## InGaBAs3 (space group P1), Cd substituting for Ga (site 2 of 2), 1 in 4
DFT-r2SCAN results
a: 3.817 angstrom
cell parameter along the b axis: 6.879 angstrom
c-axis length: 10.42 angstrom
⟨d_NN⟩ (dopant site, 4-fold coordination): 2.575 angstrom
per-atom volume change ΔV/V_0: 0.842 %